Calculated properties

Task: estimate the CCSD(T)//ωB97X-D3(BJ) result for the gas-phase insertion SiF4 + GeH2 → GeH2FSiF3 (remark: the same calculation in ωB97M-V missed its lab check on activation energies; its basis overbinds saddles with such heavy atoms, so the barrier is probably too low).
Answer: enthalpic barrier at 298 K from infinitely separated reactants along the singlet reaction path 53.7 kJ mol⁻¹

Task: estimate the r2SCAN+rVV10 result for a surface O atom (bonded to N of the adsorbate; 2.2 Å above the adsorbate-free surface's top heavy atom) beside reacted NF3 (split into NO (with O from the slab, with no bond to the surface) and 3 × F (on Hf)) on fluorinated m-HfO2(001) with 7.6 bridging F/nm² (coverage = 0.95/nm2) (remark: one of several forms of this termination; the surface is metastable, as it has a lower form; other products may be lower).
Answer: O–N(ads) bond length 1.10 Å

Q: What does transition-state theory on RPBE//r2SCAN+rVV10 give for the reaction SiH2Br2(g) → SiH2Br* + Br* (dissociative adsorption) at two neighbouring rebonded atoms at a step's foot (bare Si and bare Si) on Si(001)-(2×1) with SB steps having rebonded edges and H passivation away from the reaction site (slab model with a 4.73 nm² lateral cell) (remark: r2SCAN+rVV10 missed its lab check on barriers; a lower path may exist)?
A: The log rate (base 10, s⁻¹ per free site) with the gas at 1 Torr as the initial state, at 400 °C is -0.4, the log rate (base 10, s⁻¹ per free site) with the gas at 1 Torr as the initial state, at 600 °C is -0.1, the log rate (base 10, s⁻¹ per free site) with the gas at 1 Torr as the initial state, at 800 °C is 0.2 and the log rate (base 10, s⁻¹ per free site) with the gas at 1 Torr as the initial state, at 1000 °C is 0.4.

Task: estimate the ωB97M-V/SMD//B3LYP-D4 result for the breaking of the Si-N bond by HF2⁻(aq) in SiN_x modeled as the cluster SiF3-N(SiH3)2 (etchant 1 mol dm⁻³, 1 additional explicit solvent water, associative mechanism) (remark: this method missed its lab check; with so few waters the barrier may be far off; ωB97M-V's Si-N barriers are far below those from measured etch rates).
Answer: gas-phase electronic contribution to the activation free energy at 25 °C 39.0 kJ mol⁻¹, contribution of implicit solvation to the free energy of activation at 25 °C 1.7 kJ mol⁻¹, ΔZPE‡ at 25 °C -1.2 kJ mol⁻¹, thermal correction to ΔH‡ at 25 °C (ZPE not included) -2.0 kJ mol⁻¹ and entropic contribution (−TΔS‡) to the Gibbs free energy of activation at 25 °C 8.4 kJ mol⁻¹

Q: What does ωB97X-D3(BJ) give for RhF6 + H2O2 → Rh(OOH)F5 + HF (gas-phase protonolysis)?
A: The interatomic distance R(H-F) of the newly created bond in the second product is 0.93 Å and the MBO(H–F) for the new bond in the second product is 0.97.

Q: What does hybrid DFT (HSE06) give for the Zr_Y-Zr_Y complex in cubic yttrium oxide (charge -1, spin 1/2, on the Y site with 6 O at a mean 2.28 Å and the Y site with 6 O at a mean 2.28 Å, about C1 symmetry, nucleus: O with 1 Zr at 2.17 Å and 3 Y at 2.26 to 2.31 Å, 2.17 Å from the atom with the most spin)?
A: The a_iso(¹⁷O) is -6.51 MHz, the electron–nuclear dipolar coupling constant T for ¹⁷O (A∥ = A_iso + 2T) is -3.57 MHz, the nuclear quadrupole coupling constant of ¹⁷O is -1.05 MHz, the η is 0.30, the ∫(ρ↑ − ρ↓) dV over the atom's Voronoi cell is 0.057 electrons and the s-orbital spin population in the atom's PAW sphere is 0.001 electrons.

Task: estimate the DFT (r2SCAN) result for α-Ga2O3 (R-3c) with Si on 6.25% of the Ga sites (2.6×10²¹ cm⁻³) (periodic array of neutral dopants, at the undoped r2SCAN lattice, no spin-orbit coupling) (remark: the same calculation in HSE06 missed its lab check).
Answer: cc component of the optical mass tensor for undoped host bands rigidly filled to the same electron density 0.563 m_e and free-carrier optical mass for light polarized perpendicular to c (rigid-band host, equal electron concentration) 0.526 m_e

Q: What does rev-vdW-DF2 give for the reaction Ni(CH3CH(CH3)NCHCHNC(CH3)CH3)* → Ni* + CH3CH(CH3)NCHCHNC(CH3)CH3* on Ni(111) (remark: this method missed its lab check; DFT didn't follow the whole path)?
A: The activation energy from the adsorbed reactant is 0.75 eV.

Q: What does rev-vdW-DF2 give for the reaction SiH3CH3* → CH3* + SiH3* on Ni/Si-terminated NiSi(111) precovered with 1.9 dmap per nm² (1.54 nm² cell, dmap: 1-dimethylamino-2-propoxide) (remark: this method missed its lab check on clean surfaces' barriers; the layer has a lower arrangement that the search missed; a lower path, on which other bonds change too, may exist; the clean surface was searched harder than the layer; the clean surface's cell may differ in width)?
A: The ΔETS relative to the clean surface (gas-phase reference for both) is 0.53 eV.

Task: estimate the r2SCAN-D4//ωB97X-D3(BJ) result for the Cl⁻ + YCl(NiPr2)⁺ (rearranged) ion-pair channel of gas-phase YCl2(NiPr2) under electron impact (remark: not checked against measurements).
Answer: reaction threshold energy from thermochemistry at 0 K 7.15 eV

Task: estimate the LAK with a full core hole on r2SCAN geometries result for an O atom (neighbours Ga at 1.83 Å (which has 4 O), Ga at 1.90 Å (4 O), Zn at 1.98 Å (4 O); 3.75 Å from the defect) at an O vacancy (charge 0; the missing O was bonded to 2 Ga and 2 Zn; nearest metals Ga at 1.2 Å, Ga at 1.6 Å, Zn at 2.4 Å, Zn at 2.4 Å and Zn at 3.4 Å) in amorphous Ga-Zn oxide (Ga:Zn = 1:1) (remark: such values missed their lab check; a learned potential made the glass).
Answer: O K-edge NEXAFS onset shift referenced to the same atom without the defect -0.29 eV and O K-edge absorption centroid shift relative to the same atom without the defect 0.55 eV

Q: What does optB88-vdW//rev-vdW-DF2 give for the reaction Al(Me-amd)(C2H5)* → Al(Me-amd)* + C2H5* on Al-terminated Ni2Al3(10-11) (Me-amd: N,N'-dimethylacetamidinate) (remark: the same calculation in rev-vdW-DF2 missed its lab check; the barrier may be far too high, as the top wasn't joined to the reactant; no saddle, as the path falls straight to the products)?
A: The barrier along the proposed path, relative to the adsorbed reactant is 1.47 eV.

Q: What does G0W0 from r2SCAN + r2SCAN relaxation energies give for the Ti_Ga defect in cubic ordered Ga0.875Al0.125As in F-43m (site 24g of an ordered alloy, 4 As neighbours, ⟨d⟩ = 2.46 Å) (remark: spin-orbit coupling matters here, and is left out; less sure for a partly filled d or f shell; not converged with the cell's size; not checked against measurements)?
A: The E(0/+1) - E_VBM is 0.82 eV.

Task: estimate the HSE06 on r2SCAN geometries result for an O atom (bonded to 2 Ga and 1 Zn; 3.40 Å from the defect) at interstitial H (charge -1; as a hydroxyl; nearest metals Ga at 2.4 Å, Zn at 2.6 Å, In at 3.0 Å, Ga at 3.1 Å and Ga at 3.5 Å) in amorphous indium gallium zinc oxide with an atomic ratio of In:Ga:Zn = 1:2:1 (remark: such values missed their lab check; a learned potential made the glass; it may ionize in a larger cell; metals trap two of the electrons, and in HSE06 such forms are almost never as stable as charge +1; the sign means little, as η is near 1).
Answer: ¹⁷O quadrupolar coupling constant C_Q -5.35 MHz

Q: What does rev-vdW-DF2 with HSE06 band edges give for the Au_i defect in macedonite (lead titanate) (Δμi = 0 for all elements, relative to the elemental phases) (remark: a lower state may be missing; not checked against measurements)?
A: The energy of defect formation with the Fermi level at the gap centre is 4.43 eV and the preferred defect charge q with the electron chemical potential at mid-gap is 1 e.

Q: What does HSE06 on r2SCAN geometries give for a Zn atom (bonded to 4 O; to 5 O without the defect; 2.74 Å from the defect) at an O vacancy holding one H (charge +1; as H on metal; the missing O was bonded to 2 Ga and 2 Zn; nearest metals Ga at 1.8 Å, Ga at 1.9 Å, Zn at 2.5 Å, Zn at 2.7 Å and Zn at 3.3 Å) in amorphous indium gallium zinc oxide with an atomic ratio of In:Ga:Zn = 1:1:4 (remark: such values missed their lab check; a learned potential made the glass; includes a lasting rearrangement of the glass)?
A: The ⁶⁷Zn quadrupole coupling constant (C_Q) is 21.1 MHz.

Q: What does r2SCAN+rVV10 give for the reaction Al-O + HCl → Al-Cl + H-O of one molecule with one Al-O bond in amorphous HfAl2O5 (at one 1.99 Å bond picked for a low transition state, with the attacked Al bonded to 5 O, and the leaving O to 2 Al and 1 Hf at angles of 86° and 130° to the bond, in the product) (remark: a learned potential made the glass; other bonds change too; the molecule falls apart with no barrier)?
A: The distance between the attacked Al and the leaving O is 3.33 Å, the Al···Cl separation of the attacked centre and the guest molecule's Cl is 2.75 Å, the Cl(molecule)–H(transferred) distance is 3.72 Å and the distance of the transferred hydrogen atom from the leaving oxygen atom is 1.01 Å.

Q: What does hybrid DFT (HSE06) give for the Ti_Si-N_C complex in 4H-silicon carbide (4H polytype, charge 0, spin 1/2, on the hexagonal site of C and the quasi-cubic site of Si, about Cs symmetry, nucleus: C with 3 Si at 1.85 Å and 1 Ti at 2.13 Å, 2.13 Å from the atom with the most spin)?
A: The ¹³C Fermi contact term a is -15.4 MHz, the ¹³C anisotropic hyperfine parameter b (A∥ = a + 2b) is -0.87 MHz, the ∫(ρ↑ − ρ↓) dV over the atom's Voronoi cell is 0.014 electrons, the s-orbital spin population in the atom's PAW sphere is -0.002 electrons and the spin-up minus spin-down p occupation in the atom's PAW sphere is -0.008 electrons.

Task: estimate the DFT (r2SCAN) result for an O atom (bonded to 2 In and 2 Ga at 1.85 to 2.50 Å) in amorphous indium gallium zinc oxide with an atomic ratio of In:Ga:Zn = 2:1:3 (non-defective cell, melt-quench realization 6) (remark: such values missed their lab check; a learned potential made the glass; the sign means little, as η is near 1).
Answer: ¹⁷O quadrupolar coupling constant C_Q -3.51 MHz and quadrupole asymmetry parameter η 0.93

Q: What does RPBE//rev-vdW-DF2 give for adsorbed HI on Mo(110) with preadsorbed F at 10.7 atoms/nm² (slab area 1.12 × 10⁻¹⁴ cm² per cell) (remark: the same calculation in rev-vdW-DF2 missed its lab check on clean surfaces; an adsorbed state may be short-lived; the layer has a lower arrangement that the search missed)?
A: The E_ads (negative if bound) is 0.10 eV and the E_ads − E_ads(clean surface), positive if weaker is 0.42 eV.

Task: estimate the r2SCAN+rVV10 result for the P21/c monoclinic phase of Hf0.5Zr0.5O2 with La dopants on 12.5% of cation sites and Mo co-dopants on 6.25% (relaxed lattice parameters and positions (zero stress), one Hf13Zr13La4Mo2O64 SQS, no configurational averaging) (remark: the monoclinic phase is strongly distorted).
Answer: average AIM (Bader) charge of La 2.16 e, average AIM (Bader) charge of Hf 2.72 e, average AIM (Bader) charge of Zr 2.68 e, average AIM (Bader) charge of Mo 2.89 e and average AIM (Bader) charge of O -1.32 e

Task: estimate the PBEsol on r2SCAN+rVV10 geometries result for a self-supporting (101)-cut sheet of tetragonal anatase (I41/amd) TiO2 made up of 6 layers of cations (2×1, bare, 1 Si for Ti per cell (39 Å²), dopants in the topmost cation layer) (remark: the same calculation in r2SCAN+rVV10 missed its lab check).
Answer: dopant segregation energy referenced to the film's central layers (negative when segregation is favoured) 0.137 eV per Si

Q: What does rev-vdW-DF2 give for a bilayer of GaSe-type GaInS2 (S-In-Ga-S from the bottom) on SnS2 in AbC AbbA stacking (sites lettered from the bottom, anions in capitals, strained to a common lattice) (remark: not checked against measurements)?
A: The VBM relative to the vacuum level above is -6.244 eV and the vacuum-aligned CBM (top-side vacuum reference) is -5.108 eV.

Task: estimate the r2SCAN+rVV10 result for one triplet O2 molecule in amorphous Sc2O3 (at one cell's lowest site, centred 1.09 Å from the nearest atom of the undisturbed glass, closest contact O to Sc 2.15 Å, at rest) (remark: a learned potential made the glass; bonds of the glass change; the search can miss sites where the gas takes an electron or reacts; the gas is partly an ion, which semilocal DFT favours; some of the gas's spin passes to the glass).
Answer: highest harmonic eigenfrequency of the guest with the glass immobilised 1140 cm-1, 2nd highest harmonic vibrational wavenumber of the guest in the rigid glass 390 cm-1, 3rd highest harmonic frequency of the guest (host atoms fixed) 260 cm-1, 4th highest harmonic frequency of the guest (host atoms fixed) 240 cm-1, 5th highest harmonic frequency of the guest (host atoms fixed) 230 cm-1 and 6th highest harmonic frequency of the guest (host atoms fixed) 170 cm-1